monoclinic ordered LaCl1.5Br1.5 [Pm, No. 6], +5.4% shear strain between [010] and [001] by PBEsol (remark: doubtful) → me* 4.06 m₀
rhombohedral Mn2BiTiO6 [R3, No. 146] by PBE → formation enthalpy -1.9 eV/atom
WTiS2Se2, 2D form by PBEsol → formation enthalpy -0.9 eV/atom
tetragonal CoNi2GeAl2 [P4mm, No. 99], +1.2% uniaxial strain along [110] by PET-OMat-S (machine-learned potential) → strain energy 0.747 meV atom⁻¹, uniaxial normal stress (compression negative) 1.679 GPa
cubic SiIn [Fm-3m, No. 225] by PET-OMAD-S (machine-learned potential) → atomic volume 21 Å³ per atom
HfRuBi [P-62m], at 2 GPa by LAK → electronic density of states near the Fermi level (within about 0.2 eV) 0.531 states/eV per atom
trigonal CoPd [P-3m1, No. 164], -2% biaxial strain in the (0001) plane by SevenNet-0 (machine-learned potential) (remark: not the ground state) → strain energy 12.32 meV atom⁻¹, avg. in-plane stress (+ = tension) -7.670 GPa
ZrPtS4 [P2/m] by SevenNet-l3i5+D3(BJ) (machine-learned potential) → atomic volume 19 Å³ per atom
monoclinic Mo3W2Nb [C2/m, No. 12], -1.6% biaxial strain in the (001) plane by LDA (remark: doubtful) → strain energy 14.32 meV atom⁻¹
tetragonal RbCs2I3 [I4/mmm, No. 139], +1.5% uniaxial strain along [001] by PBE (remark: without LO-TO splitting) → maximum zone-center phonon frequency (no LO-TO splitting) 62 1/cm
La2Ni3Ga9 [Cmcm] by PBE → largest on-site spin moment 0.000 μ_B
trigonal AgNaCl2 [P-3m1, No. 164] by GLLB-SC → me* 0.47 m₀
Sb2FeNiS2 [Pm] by PBEsol (remark: doubtful) → electronic density of states near the Fermi level (within about 0.2 eV) 0.672 states/eV per atom
tetragonal Hg3Pb2MgS6 [P4/mmm, No. 123] by LDA → calculated Eg 0.0 eV
rhombohedral ordered Sn0.2Si0.8C [R3m, No. 160] by PET-MAD-S 1.6 (machine-learned potential) → atomic volume 11 Å³ per atom
cubic Rh3La4 [I-43d, No. 220] by revPBE → electronic density of states near the Fermi level (within about 0.4 eV) 0.580 states/eV per atom